Calculated properties

At the r²SCAN+rVV10 level, WMo2O7 (P-1) shows a density of 7.19 g/cc, an E_compound − E_competing phases of 19 meV/atom, an E_coh of 6.24 eV atom⁻¹ and a DOS at EF of 0.15 per eV per atom.

At the r²SCAN+U level, Al2Ni2O5 (P-3) shows a density of 5.20 g/cc and an E_compound − E_competing phases of 80 meV/atom.